DFT results

[hybrid DFT (HSE06)] O-deficient monoclinic Hf₀.₇₅Zr₀.₂₅O₂ (P21/c) with 4.69% of O sites vacant and uncompensated, stress-free, Hf₂₄Zr₈O₆₁ SQS supercell, one configuration (remark: not checked against measurements): shortest pseudocubic lattice parameter = 5.128 angstrom, pseudocubic lattice parameter b_pc, with a_pc ≤ b_pc ≤ c_pc = 5.180 angstrom, longest pseudocubic lattice constant = 5.287 angstrom